First-principles data

With HSE06, we obtain for the monoclinic Rb5H3Cl2 (010) surface in No. 12 (8.7 Å film) (remark: doubtful: the cells may differ in a second way, such as a distortion that only some of them made, so their differences needn't come from the stated change) a theoretical band gap of 3.55 eV. With HSE12s, we obtain for orthorhombic ordered Ta0.5Nb0.5W3 in No. 47 a theoretical band gap of 0.00 eV. With HSE06, we obtain for a (100)-oriented film of ScZrIn (about 8 Å thick, with Pb for the outermost In) a theoretical band gap of 0.00 eV. With PBEsol+DMFT, we obtain for hexagonal Mg3Ni2PdGa3 in No. 174 a theoretical band gap of 0.00 eV. Calculations on orthorhombic TaPtSe5 in No. 63 with HSE06+D3(BJ) yield a theoretical band gap of 0.00 eV. With PBEsol, we obtain for NiTa2O6 in P42/mnm a theoretical band gap of 0.80 eV. Calculations on Ca4GeTe2S3 in C2 with PBEsol yield a theoretical band gap of 1.59 eV. With r2SCAN+D3(BJ)-ATM+SOC, we obtain for the monoclinic In2Al (001) surface in No. 15 (6.7 Å film) a theoretical band gap of 0.00 eV.